DFT results

At the r2SCAN level, the yttrium cobalt silicide YCo3Si2 in P6/mmm, hexagonal (non-spin-polarized) shows a formation enthalpy of -0.59 eV per atom.

At the r2SCAN level, the (111) surface of Zr6Pd7Al16 in Fm-3m shows a surface energy σ of 1.71 J m⁻².

According to r2SCAN, Sr2Ag16Hg intermetallic in R3m, rhombohedral has an energy of adsorption of H2O (r²SCAN meta-GGA) of -0.83 eV, an energy of adsorption of NH3 (r²SCAN meta-GGA) of -0.86 eV and a r²SCAN relative adsorption energy ΔΔE_ads(H2O − NH3) of 0.031 eV.

According to r²SCAN+U, Mg1 O6 Te1 Ti1 in P42nm, tetragonal has a bulk modulus K of 185 GPa.

At the r2SCAN level, YFe4P2 in P42/mnm shows a site magnetic moment (max.) of 2.70 μB, a μ_0M_s of 1.24 T, an absolute spin polarisation at the Fermi level of 67 % and a min(E_non-FM) − E_FM of 45 meV per magnetic atom.

At the r2SCAN level, the (101) facet of MnFe4 intermetallic in Fmmm, orthorhombic shows a surface energy σ of 2.12 J m⁻².

According to HSE06, S2 Se1 Zn3 in Cc, monoclinic has a computed minimum vertical gap between the valence and conduction bands of 2.90 eV, a ρ_calc of 4.48 g/cc and an energy relative to competing phases of 6 meV per atom.

According to r2SCAN, the hafnium titanium carbide Hf2Ti3C4 in C2/m, monoclinic has a ρ_calc of 8.17 g/cc, an energy relative to competing phases of 23 meV per atom, an atomization energy per atom of 7.33 eV per atom and a DOS at E_F of 0.33 per eV per atom.